DFT results

Crystal  Space group  System  Method  Remark  Result
potassium lithium oxide (KLiO)  Cmce  (110)-oriented surface, 12.8 Å film  PBEsol+D3(BJ)  -  EA 1.07 eV
TaPdTe5  Cmcm  sheet, 1 layer  rev-vdW-DF2  -  electronic DOS in a window of about ±0.2 eV centered on the Fermi energy 0.374 states/eV per atom
sodium aluminum selenide (NaAlSe2)  C2/m  neutral vacancy on the Al sublattice, 32-atom cell  DD-PBE0  -  calculated largest spacing between adjacent energy levels near the Fermi level 1.885 eV; calculated occupied-unoccupied gap 1.713 eV; total spin magnetic moment of the cell 1 μ_B; maximum atom-resolved spin moment 0.237 μ_B
ScPt3Al2  P63/mmc  (10-10) surface, 7.4 Å film  r2SCAN+SOC  doubtful: it includes the strain energy of another functional's geometry  surface energy γ 2.03 J/m^2
beta2-Na2UF6  -  neutral vacancy on the Na sublattice, 27-atom cell  PBEsol  -  average outward displacement of the defect's nearest neighbors 0.110 angstrom; maximum atomic displacement in the host lattice 0.327 angstrom
hafnium vanadium oxide (Hf3VO8)  C2/m  -  r2SCAN  -  lattice parameter a 9.452 angstrom; length of lattice vector b 6.335 angstrom; unit-cell parameter c 4.753 angstrom
zinc molybdenum oxide (Zn2Mo3O8)  P63mc  Ta substituting for Mo, 1 in 6  r2SCAN  doubtful: this method may have relaxed the cell to another structure than the given one  electronic DOS in a window of about ±0.4 eV centered on the Fermi energy 0.159 states/eV per atom
ordered V2Ge0.5Si0.5N  P-6m2  -  LDA  -  electronic DOS in a window of about ±0.4 eV centered on the Fermi energy 0.774 states/eV per atom
intermetallic TaRh2  -  thin (001)-oriented layer, about 12 Å thick, with Ni for the outermost Rh  HSE06  -  electronic DOS in a window of about ±0.2 eV centered on the Fermi energy 0.400 states/eV per atom
BaSiF6 (110) surface  Fm-3m  12.1 Å film  r2SCAN+D4  -  E_vac − E_VBM 7.85 eV
intermetallic Pt3Pd13  Amm2  neutral vacancy on the Pd sublattice (site 7 of 7), 32-atom cell, Pt-rich  PET-OMat-S (machine-learned potential)  -  defect formation energy 1.04 eV
ordered Sr0.5Ca0.5AuZn (11-20) surface  P-3m1  11.3 Å film  BEEF-vdW  -  electronic DOS in a window of about ±0.2 eV centered on the Fermi energy 0.543 states/eV per atom